compound, symmetry, case, method, remark, result
monoclinic HfO2, -, "In substituting for Hf (In_Hf), spin-1/2 center with charge 0 and roughly C1 symmetry", DD-PBE0 on HSE06 geometries, "a lower, rearranged state exists", total spin population on the Hf atoms -0.03 electrons; total spin population on the In atoms 0.00 electrons; total spin population on the O atoms 1.03 electrons
diamond cubic Si, Fd-3m, "Zn on Si's site next to interstitial Fe, charge 0, spin 2, about Cs symmetry, nucleus: Si with 4 Si at 2.36 to 2.41 Å and 1 Fe at 2.75 Å, 2.75 Å from the atom with the most spin", r²SCAN on HSE06 geometries, -, local spin population from Voronoi analysis 0.030 electrons
Si(001) surface with a 2×1 surface unit cell and H termination, -, "reaction SiCl2(g) + H* → SiHCl2* (insertion in a surface bond) at a surface Ge atom next to Si, lateral cell area of 2.36 nm²", ωB97M-V//r²SCAN+rVV10, not checked against measurements, E_ads of the unreacted molecule (negative = bound) -0.51 eV; reaction energy relative to the separated reactants -1.99 eV
TaN, P-62m, "interstitial O, most stable site, O next to 4 Ta and 6 N", r2SCAN meta-GGA, -, O Bader charge -1.23 e; V_Bader(O) 7.7 Å^3
Cu2O(100) with 5.6 bridging OH per nm² (a model of copper's native oxide), -, "H2O adsorbed on a full inhibitor layer of acetylacetone (enol) (bound by Hacac + OH* → C5H7O2* + H2O; 2.8 per nm²), 1.43 nm² cell", rev-vdW-DF2//r²SCAN+rVV10, r2SCAN+rVV10 missed its lab check on layers' densities and losses, "adsorption energy of the intact molecule, negative when bound -0.44 eV"
substitutional sulfur impurity on a host site 4.0 Å below the stepped (321) face of molybdenum, -, -, BEEF-vdW on rescaled rev-vdW-DF2 geometries, the same calculation in rev-vdW-DF2 missed its lab check on pure metals, "reaction energy for substituting S for Mo, consuming H2S(g) and releasing H2(g) and Mo(s) 1.49 eV"
third intermediate in the aqueous cleavage of the Si-N bond of SiF3-N(SiH3)2 (a cluster model of silicon nitride) by NH2OH (by its O), -, "3 further explicit waters, etchant at 1 mol/L, associative path; at this point: adduct", ωB97M-V/SMD//B3LYP-D4, -, Si-N Wiberg bond order (bond to the leaving group) 0.43; IAO charge on the central Si atom 1.91 e; IAO charge on the leaving N -1.08 e
hydroxylated monoclinic ZrO2 (-111) surface with a bridging OH density of 4.5 nm⁻², -, "tetrakis(dimethylamido)zirconium adsorbed on a full inhibitor layer of bis(dimethylamino)dimethylsilane (bound by SiMe2(NMe2)2 + H* → SiC4H12N* + C2H7N; 2.3 per nm²), slab cell with a surface area of 1.33 nm²", rev-vdW-DF2//r²SCAN+rVV10, not checked against measurements; the reference layer relaxed to a lower form, "adsorption energy of the intact molecule, negative when bound -0.54 eV"
gaseous Te(OH)2, -, name: dihydroxotellurium, CCSD(T)//ωB97X-D3(BJ), not checked against measurements, vertical ionization potential 8.61 eV; IE_ad 8.38 eV; adiabatic electron affinity EA_ad 0.96 eV; anion VDE 2.60 eV
polar orthorhombic HfO2 with both Sn substitution (3.12% of cation sites) and uncompensated O-site vacancies (1.56% of O sites), -, "no applied stress, one quasirandom Hf31SnO63 supercell, single-domain homogeneous reversal by way of the T phase (P4_2/nmc)", r²SCAN+rVV10, this method missed its lab check; real films switch at far lower fields, "forward-switching intrinsic E_c, from the steepest gradient of the energy–polarization path 15.9 MV/cm; E_c (intrinsic, max. path slope, backward) 12.4 MV/cm"
clean (0001) surface of cobalt, -, "reaction HfCl4 → HfCl3* + Cl* at a full inhibitor layer of butanethiol (bound by BuSH → C4H9S* + ½ H2; 6.1 per nm²), surface cell area 1.47 nm², p = 10 Pa", transition-state theory on rev-vdW-DF2//r²SCAN+rVV10, "not checked against measurements; an inhibitor lifts off the surface, over an unknown barrier; from a constrained structure, not a true saddle; includes a rearrangement of the surface; with estimated vibrations", log10 of the rate constant from the adsorbed state in s⁻¹ at 250 °C -11.8
amorphous In-Ga-Zn oxide (In:Ga:Zn = 5:1:3), -, "Zn atom (neighbours O at 1.93, 2.01, 2.09 and 2.17 Å; nearest metal Zn at 2.92 Å; 2.03 Å from the defect) at an O vacancy (charge +2; the missing O was bonded to 1 In, 1 Ga and 2 Zn; nearest metals Zn at 2.0 Å, Zn at 2.3 Å, In at 2.6 Å, Ga at 2.9 Å and Ga at 3.2 Å)", HSE06 ΔSCF on r²SCAN geometries, "not checked against measurements; a learned potential made the glass; includes a lasting rearrangement of the glass; without the cell's charged background, about 0.2 eV higher per unit of positive charge", ΔE_B(Zn 2p) with respect to the pristine-film Zn average 0.52 eV
neutral N atom interacting with a neutral Ga atom in vacuum, -, "lowest electronic state found, classical scattering, repulsive part of the potential, vs. center-of-mass energy", scalar-relativistic CCSD(T), not checked against measurements, diffusion cross-section Q⁽¹⁾ at E = 100 eV 2.20 Å²; diffusion cross-section Q⁽¹⁾ at E = 300 eV 1.23 Å²; diffusion cross-section Q⁽¹⁾ at E = 1000 eV 0.590 Å²; diffusion cross-section Q⁽¹⁾ at E = 3000 eV 0.258 Å²
few-layer WSe2 (N = 3) in the AbA CaC AbA configuration, -, "site letters run upward, anions uppercase, external field D/ε0 measured along the upward normal, nuclei fixed, step = V_above − V_below in vacuum once the external field's own potential is taken out", r²SCAN+rVV10, not checked against measurements, "electrostatic potential difference at -2 V/nm (above minus below, excluding the applied field's own drop) -3327.3 mV; electrostatic potential difference at -1 V/nm (above minus below, excluding the applied field's own drop) -1663.3 mV; electrostatic potential difference at -0.4 V/nm (above minus below, excluding the applied field's own drop) -665.3 mV; electrostatic potential difference at 0 V/nm (above minus below, excluding the applied field's own drop) 0.0 mV; electrostatic potential difference at 0.4 V/nm (above minus below, excluding the applied field's own drop) 665.3 mV; electrostatic potential difference at 1 V/nm (above minus below, excluding the applied field's own drop) 1663.3 mV"
gas-phase reaction Si(OCH3)3(CH2CH2CH3) + Si(OH)(CH3)(OSiH3)2 → Si(CH3)(OSiH3)2(OSi(OCH3)2(CH2CH2CH3)) + CH3OH, -, second reactant: a molecular model of a silanol beside a methyl; surface modeled: a low-k organosilicate, ωB97M-V//ωB97X-D3(BJ), -, Eckart tunnelling correction κ for the highest-energy TS at 100 °C 1.7; Eckart tunnelling correction κ for the highest-energy TS at 200 °C 1.4; Eckart tunnelling correction κ for the highest-energy TS at 300 °C 1.2; Eckart tunnelling correction κ for the highest-energy TS at 400 °C 1.2
"hydroxylated β-Ga2O3(010), with 5.8 terminal OH and 5.8 bridging OH per nm²", -, "reaction O-H* + MoO2Cl2 → O-MoO2Cl* + HCl (first ligand exchange), 1.37 nm² cell", RPBE//r²SCAN+rVV10, r2SCAN+rVV10 missed its lab check on barriers; a higher saddle may lie on the way, activation energy from the adsorbed state 0.95 eV; apparent barrier referenced to separated reactants 0.83 eV; backward barrier from the adsorbed products 0.50 eV
"amorphous Si28B6P4O75 (BPSG, 3 B : 2 P : 14 Si)", -, "one H2 molecule, bottleneck ring of one model cell (5 Si, 3 B, 2 P, 10 O), center-to-nearest-atom distance 1.93 Å in the undisturbed glass, minimum contact distance 2.23 Å (H···O)", PBE0-D3(BJ) on r²SCAN+rVV10 geometries, not checked against measurements; the glass is a bond-switching model, "permeation activation energy E_P (maximum along the most favorable pathway through the glass, measured from the free gas) 0.36 eV; percolation barrier for diffusion through the glass, measured from the deepest site 0.53 eV"
"HfO2 in the polar orthorhombic Pca2_1 structure with Ce replacing 6.25% of the cations, the dopants filling adjacent (001) cation planes of the polar phase in turn", -, "Hf30Ce2O64 cell, zero applied stress, homogeneous P reversal with polar → spacer and spacer → polar layer transformation", HSE06 on r²SCAN+rVV10 geometries, "not checked against measurements; may be too low, as this method's own top may lie elsewhere; another path to the same state is lower", ferroelectric switching barrier 39.3 meV per formula unit
AlRu, Pm-3m, hafnium replacing ruthenium at the fault corresponding to the peak of the [001](110) GSFE curve, r2SCAN meta-GGA, this method probably overstates the magnetism, "net atomic charge of Hf from Bader analysis, site nearest the fault plane 1.39 e; d_NN(Hf), site closest to fault plane 2.624 Å; Bader charge of Hf far from the fault 1.34 e; shortest interatomic distance to Hf at a site far from the fault 2.784 Å"
gaseous Hdmpd, -, "name: 2,4-dimethyl-1,3-pentadiene", ωB97M-V//ωB97X-D3(BJ), -, C 2p AO contribution to the ionized MO (vertical ionization) 90 %; H 1s AO contribution to the ionized MO (vertical ionization) 9 %; root-mean-square (RMS) radius of the orbital from which the electron is removed in vertical ionization 2.0 Å
amorphous In-Ga-Zn oxide (In:Ga:Zn = 1:3:2), -, "O atom (neighbours Ga at 1.82 Å (which has 4 O), Ga at 1.91 Å (6 O), Zn at 2.00 Å (5 O)), defect-free, quenched sample 1, 1 eV broadening, energy scale calibrated to ZnO's measured peak", r²SCAN with half a core hole, not checked against measurements; a learned potential made the glass, "O K-edge XAS peak cross-section (1st of 3 peaks) 1.31 Mb; O K-edge XANES peak height (absolute cross section, 2nd of 3 peaks) 0.81 Mb; O K-edge XANES intensity at the top of peak 3 of 3 (as a cross section) 0.48 Mb"
GaSb, -, Ti substituting for Ga (Ti_Ga), DD-RSH-CAM, -, nearest-neighbor Ti-Sb distance (charge state 0) 2.69 Å; magnitude of the Ti displacement from its lattice site for defect charge 0 0.18 Å; nearest-neighbor Ti-Sb distance (charge state -1) 2.71 Å; magnitude of the Ti displacement from its lattice site for defect charge -1 0.07 Å
gas-phase EI fragmentation pathway Ti(OH)4 + e⁻ → [Ti(OH)3]⁺ + OH + 2e⁻, -, -, r²SCAN-D4//ωB97X-D3(BJ), not checked against measurements, 0 K thermochemical limit for the reaction 11.79 eV
the gas-phase dissociative electron attachment e⁻ + SnCl(OH)2 → Sn(OH)2⁻ + Cl, -, -, B2GP-PLYP-D3(BJ)//ωB97X-D3(BJ), not checked against measurements, 0 K thermochemical limit for the reaction 1.23 eV